Computed values

At the HSE06 with spin–orbit coupling level, n-type conduction in monoclinic Bi3AsSe3 (space group No. 11) shows a thermoelectric power at 300 K and a carrier density of 1e+18 cm⁻³ of -145 μV/K, a thermoelectric power at 300 K and a carrier density of 1e+19 cm⁻³ of -163 μV/K, a thermoelectric power at 300 K and a carrier density of 1e+20 cm⁻³ of -66 μV/K and a thermoelectric power at 300 K and a carrier density of 1e+21 cm⁻³ of -33 μV/K.
According to HSE06 with spin–orbit coupling, hole transport in rhombohedral GeSb2Se4 (space group No. 160) has a thermoelectric power at 300 K and a carrier density of 1e+18 cm⁻³ of 149 μV/K, a thermoelectric power at 300 K and a carrier density of 1e+19 cm⁻³ of 171 μV/K, a thermoelectric power at 300 K and a carrier density of 1e+20 cm⁻³ of 70 μV/K and a thermoelectric power at 300 K and a carrier density of 1e+21 cm⁻³ of 23 μV/K.
According to HSE06 with spin–orbit coupling, n-type conduction in monoclinic In2BaO4 (space group No. 11) has a thermoelectric power at 300 K and a carrier density of 1e+18 cm⁻³ of -354 μV/K, a thermoelectric power at 300 K and a carrier density of 1e+19 cm⁻³ of -169 μV/K and a thermoelectric power at 300 K and a carrier density of 1e+20 cm⁻³ of -48 μV/K.
According to r2SCAN with spin–orbit coupling, hole transport in orthorhombic ZrInCuSe3 (space group No. 63) (remark: The undoped crystal's own electrons and holes change the coefficient by 10 μV/K or more up to 10¹⁹ per cm³ at 600 K and up to 10²⁰ at 900 K, and the second set's often at heavier doping and lower temperature too. Those values hang on the gap, and on giving electrons and holes the same relaxation time. r2SCAN usually makes a gap too narrow. HSE06 gives these bands a gap of 0.78 eV) has a thermoelectric power at 300 K and a carrier density of 1e+18 cm⁻³ of 486 μV/K, a thermoelectric power at 300 K and a carrier density of 1e+19 cm⁻³ of 296 μV/K, a thermoelectric power at 300 K and a carrier density of 1e+20 cm⁻³ of 137 μV/K and a thermoelectric power at 300 K and a carrier density of 1e+21 cm⁻³ of 43 μV/K.
According to HSE06 with spin–orbit coupling, n-type conduction in B1 rubidium fluoride has a thermoelectric power at 300 K and a carrier density of 1e+18 cm⁻³ of -398 μV/K, a thermoelectric power at 300 K and a carrier density of 1e+19 cm⁻³ of -208 μV/K and a thermoelectric power at 300 K and a carrier density of 1e+20 cm⁻³ of -65 μV/K.
According to HSE06 with spin–orbit coupling, electrons in CdTe (space group P6422) has a thermoelectric power at 300 K and a carrier density of 1e+18 cm⁻³ of -174 μV/K and a thermoelectric power at 300 K and a carrier density of 1e+19 cm⁻³ of -53 μV/K.
At the r2SCAN with spin–orbit coupling level, holes in open-framework Si (Si24) (space group Cmcm) (remark: The undoped crystal's own electrons and holes change the coefficient by 10 μV/K or more up to 10¹⁹ per cm³ at 900 K, and the second set's often at heavier doping and lower temperature too. Those values hang on the gap, and on giving electrons and holes the same relaxation time. r2SCAN usually makes a gap too narrow. HSE06 gives these bands a gap of 1.03 eV) shows a thermoelectric power at 300 K and a carrier density of 1e+18 cm⁻³ of 398 μV/K, a thermoelectric power at 300 K and a carrier density of 1e+19 cm⁻³ of 208 μV/K and a thermoelectric power at 300 K and a carrier density of 1e+20 cm⁻³ of 65 μV/K.
According to r2SCAN with spin–orbit coupling, n-type conduction in orthorhombic Pt3MgO6 (space group No. 65) (remark: The undoped crystal's own electrons and holes change the coefficient by 10 μV/K or more up to 10²⁰ per cm³ at 600 K and up to 10²⁰ at 900 K, and the second set's often at heavier doping and lower temperature too. Those values, of which some even have their sign reversed, hang on the gap, and on giving electrons and holes the same relaxation time. r2SCAN usually makes a gap too narrow. HSE06 gives these bands a gap of 1.21 eV) has a thermoelectric power at 300 K and a carrier density of 1e+18 cm⁻³ of -724 μV/K, a thermoelectric power at 300 K and a carrier density of 1e+19 cm⁻³ of -530 μV/K, a thermoelectric power at 300 K and a carrier density of 1e+20 cm⁻³ of -334 μV/K and a thermoelectric power at 300 K and a carrier density of 1e+21 cm⁻³ of -149 μV/K.